* ZrVSb in I4/mmm: r2SCAN+D3(BJ)-ATM formation energy -0.56 eV/atom
* CsTlGeCl5Br in Imm2: DFT-LDA formation energy -1.34 eV/atom
* Co3Rh in Pm-3m: r²SCAN formation energy -0.02 eV/atom
* Zr2Ru in P-3m1: GGA-PBEsol formation energy -0.30 eV/atom
* Eu2Cu2In in Immm: GGA-PBEsol formation energy -0.30 eV/atom
* NiCo2Pt in P4/mmm: optB88-vdW formation energy -0.06 eV/atom
* K2Cs2SSe in P4mm: MS2 formation energy -1.01 eV/atom
* Ti8Mo2CoNi in I4/mmm: r²SCAN formation energy -0.11 eV/atom
* Ga3AlP2N2 in Pmm2: mBEEF (remark: doubtful: it includes the strain energy of another functional's geometry) formation energy -0.43 eV/atom
* MgV4GaC2 in P-6m2: HSE formation energy -0.49 eV/atom
* In5SnSb3Te in P1: BEEF-vdW formation energy -0.12 eV/atom
* Ti2Mo2GeSi in P4mm: HSE formation energy -0.49 eV/atom
* MgZr2Rh3 in P4/mmm: rSCAN (remark: doubtful: it includes the strain energy of another functional's geometry) formation energy -0.82 eV/atom
* Sc2HfN3 in Immm: rev-vdW-DF2 formation energy -2.16 eV/atom
* Ti2Mo2C3N in Cmmm: r²SCAN formation energy -0.70 eV/atom
* FrMgI3 in P6_3/mmc: GGA-PBEsol formation energy -1.45 eV/atom
* BaYLiAg in I4/mmm: r²SCAN formation energy -0.08 eV/atom
* Te4SbAs3I4 in Cm: SevenNet-l3i5+D3(BJ) (machine-learned potential) formation energy -0.29 eV/atom
* MgNb2S6 in C2/m: GGA-PBEsol formation energy -0.82 eV/atom
* BaSrNCl in R3m: GGA-PBEsol formation energy -1.48 eV/atom
* V2NiSi2 in Immm: r²SCAN formation energy -0.53 eV/atom
* CaPbCdO2ICl in Cm: GGA-PBEsol formation energy -1.62 eV/atom
* Au5SiP in P4/mmm: PET-OMat-S (machine-learned potential) formation energy 0.18 eV/atom
* BeSe in P42/mnm: PET-OMAD-S (machine-learned potential) formation energy -0.75 eV/atom